{"compound": "Ti3SiC2", "space_group": "P6_3/mmc", "system": "antimony diffusing by the vacancy mechanism, substitutional on the Si site, paired with V_Si", "method": "optB86b-vdW on r2SCAN geometries", "remark": "not checked against measurements; activation energies built on it missed their lab check", "migration barrier (within the (001) plane) [eV]": 0.78, "top of the highest hop in which the guest moves (above the lowest guest-vacancy pair) [eV]": 0.78}
{"compound": "ZnO", "system": "vacancy-mediated scandium diffusion on the zinc sublattice, path: the lowest for long-range travel within one plane, charge -1", "method": "HSE", "remark": "not checked against measurements", "migration barrier [eV]": 1.24}
{"compound": "diffusion of the pair of substitutional Ta and a vacancy on Al sites in bulk L12 Al3Sc", "method": "GGA-PBEsol", "remark": "not checked against measurements", "migration barrier [eV]": 1.50}
{"compound": "NbSi2", "space_group": "P6_222", "system": "indium interstitial migration", "method": "RPBE on r2SCAN geometries", "remark": "not checked against measurements", "migration barrier (along [001]) [eV]": 1.88, "migration barrier (in all three dimensions) [eV]": 2.16, "solution energy at the highest saddle (against bulk In) [eV]": 6.72}
{"compound": "WN", "space_group": "Pm-3m", "system": "magnesium interstitial migration", "method": "optB86b-vdW on r2SCAN geometries", "remark": "not checked against measurements; a structure wasn't relaxed in its final electronic state", "migration barrier (in all three dimensions) [eV]": 7.50, "solution energy at the highest saddle (against bulk Mg) [eV]": 6.27}
{"compound": "VN", "space_group": "P-6m2", "system": "Be migration by the vacancy mechanism, on N's site, paired with a vacancy of N", "method": "optB86b-vdW on r2SCAN geometries", "remark": "not checked against measurements; a structure wasn't relaxed in its final electronic state; activation energies built on it missed their lab check", "migration barrier (within the (001) plane) [eV]": 3.07, "upper bound on the migration barrier (in all three dimensions) [eV]": 3.93, "top of the highest hop in which the guest moves (above the lowest guest-vacancy pair) [eV]": 2.05}
{"compound": "MoC", "space_group": "P-6m2", "system": "osmium interstitial migration", "method": "r²SCAN", "remark": "not checked against measurements", "migration barrier (within the (001) plane) [eV]": 1.50, "upper bound on the migration barrier (in all three dimensions) [eV]": 3.40, "solution energy at the highest saddle (against bulk Os) [eV]": 11.20, "energy of the true interstitial above the lowest form, where it takes a host atom's site [eV]": 0.12, "migration barrier as a true interstitial, never resting on a host atom's site [eV]": 1.91}
{"compound": "Ti2AlN", "space_group": "P63/mmc", "system": "Zn migration by the interstitial mechanism", "method": "r²SCAN", "remark": "not checked against measurements", "migration barrier (within the (001) plane) [eV]": 0.39, "upper bound on the migration barrier (in all three dimensions) [eV]": 6.91, "solution energy at the highest saddle (against bulk Zn) [eV]": 1.93}
{"compound": "diffusion of the pair of substitutional P and a vacancy on Al sites in bulk CsCl-type IrAl", "method": "RPBE", "remark": "not checked against measurements", "migration barrier [eV]": 2.32}
{"compound": "C-type Sc2O3", "system": "platinum interstitial migration, path: the lowest for long-range travel, charge +2", "method": "r²SCAN", "remark": "not checked against measurements", "migration barrier [eV]": 1.35}
{"compound": "diffusion of the interstitial H in bulk RhAl", "method": "r²SCAN", "remark": "this method missed its lab check", "migration barrier [eV]": 0.34}
{"compound": "diffusion of the N self-interstitial along the (10-11) twin boundary in WC-type TaN", "method": "GGA-PBEsol", "remark": "not checked against measurements", "migration barrier (along [1-210]) [eV]": 2.18, "migration barrier (along [10-1-2]) [eV]": 2.92, "migration barrier in the easiest direction minus the bulk's [eV]": -0.04, "migration barrier in the easiest direction minus the bulk's, plus the segregation energy [eV]": -3.99}
{"compound": "HfC", "space_group": "Fm-3m", "system": "tin diffusing by the vacancy mechanism, substitutional on the C site, paired with V_C", "method": "RPBE on r2SCAN geometries", "remark": "not checked against measurements; activation energies built on it missed their lab check", "migration barrier (in all three dimensions) [eV]": 3.31, "top of the highest hop in which the guest moves (above the lowest guest-vacancy pair) [eV]": 2.53}
{"compound": "NiSi2", "space_group": "Fm-3m", "system": "Be migration by the interstitial mechanism", "method": "PBEsol on r2SCAN geometries", "remark": "not checked against measurements", "migration barrier (in all three dimensions) [eV]": 0.84, "solution energy at the highest saddle (against bulk Be) [eV]": 3.27}
{"compound": "PtAl2", "space_group": "Fm-3m", "system": "lanthanum diffusing by the vacancy mechanism, substitutional on the Al site, paired with V_Al", "method": "optB86b-vdW on r2SCAN geometries", "remark": "not checked against measurements; activation energies built on it missed their lab check", "migration barrier (in all three dimensions) [eV]": 1.48}
{"compound": "Ni2Si", "space_group": "Pnma", "system": "tantalum interstitial migration, cell setting with b < a < c", "method": "PBEsol on r2SCAN geometries", "remark": "not checked against measurements; the whole cell distorts, so it may depend on the cell's size", "migration barrier (along [010]) [eV]": 1.71, "migration barrier (in all three dimensions) [eV]": 2.30, "solution energy at the highest saddle (against bulk Ta) [eV]": 5.69}
{"compound": "diffusion of the pair of substitutional B and a vacancy on Si sites along the (113) twin boundary in C54 TiSi2", "system": "conventional cell with a the shortest and c the longest edge", "method": "RPBE", "remark": "not checked against measurements", "migration barrier (along [1-10]) [eV]": 1.35, "migration barrier (in the plane, perpendicular to [1-10]) [eV]": 1.35, "migration barrier in the easiest direction minus the bulk's [eV]": 0.48, "migration barrier in the easiest direction minus the bulk's, plus the segregation energy [eV]": -2.21}
{"compound": "Ta5N6", "space_group": "P63/mcm", "system": "Ge migration by the interstitial mechanism", "method": "RPBE on r2SCAN geometries", "remark": "not checked against measurements; a lower path may be missing; may be a little too low, as the path may rely on the cell's periodic images", "migration barrier (within the (001) plane) [eV]": 2.96, "upper bound on the migration barrier (in all three dimensions) [eV]": 6.33, "solution energy at the highest saddle (against bulk Ge) [eV]": 7.73}
{"compound": "ZrSi2", "space_group": "Cmcm", "system": "interstitial Zr", "method": "RPBE", "remark": "the same calculation in r2SCAN missed its lab check on diffusion in compounds; a lower path may exist; the path runs obliquely to this direction", "migration barrier (along c) [eV]": 0.60}
{"compound": "TiB2", "space_group": "P6/mmm", "system": "magnesium diffusing by the vacancy mechanism, substitutional on the Ti site, paired with V_Ti", "method": "PBEsol on r2SCAN geometries", "remark": "not checked against measurements; activation energies built on it missed their lab check", "migration barrier (within the (001) plane) [eV]": 5.77, "upper bound on the migration barrier (in all three dimensions) [eV]": 8.73, "top of the highest hop in which the guest moves (above the lowest guest-vacancy pair) [eV]": 2.78}
{"compound": "MoP", "space_group": "P-6m2", "system": "cadmium diffusing by the vacancy mechanism, substitutional on the Mo site, paired with V_Mo", "method": "PBEsol on r2SCAN geometries", "remark": "not checked against measurements; a structure wasn't relaxed in its final electronic state; a saddle isn't fully relaxed; activation energies built on it missed their lab check", "migration barrier (within the (001) plane) [eV]": 4.10, "upper bound on the migration barrier (in all three dimensions) [eV]": 5.84, "top of the highest hop in which the guest moves (above the lowest guest-vacancy pair) [eV]": 0.60}
{"compound": "HfB2", "space_group": "P6/mmm", "system": "vanadium diffusing by the vacancy mechanism, substitutional on the Hf site, paired with V_Hf", "method": "optB86b-vdW on r2SCAN geometries", "remark": "not checked against measurements; activation energies built on it missed their lab check", "migration barrier (within the (001) plane) [eV]": 5.95, "upper bound on the migration barrier (in all three dimensions) [eV]": 8.82, "top of the highest hop in which the guest moves (above the lowest guest-vacancy pair) [eV]": 5.36}
{"compound": "Hf", "space_group": "P6_3/mmc", "system": "osmium diffusing by the vacancy mechanism, substitutional on the Hf site, paired with V_Hf", "method": "RPBE on r2SCAN geometries", "remark": "not checked against measurements", "migration barrier (within the (001) plane) [eV]": 0.93, "upper bound on the migration barrier (in all three dimensions) [eV]": 1.09, "top of the highest hop in which the guest moves (above the lowest guest-vacancy pair) [eV]": 0.93, "solute-vacancy binding energy (positive if they attract) [eV]": 0.17}
{"compound": "RuSi", "space_group": "Pm-3m", "system": "copper diffusing by the vacancy mechanism, substitutional on the Si site, paired with V_Si", "method": "optB86b-vdW on r2SCAN geometries", "remark": "not checked against measurements; activation energies built on it missed their lab check", "migration barrier (in all three dimensions) [eV]": 2.03, "top of the highest hop in which the guest moves (above the lowest guest-vacancy pair) [eV]": 2.03}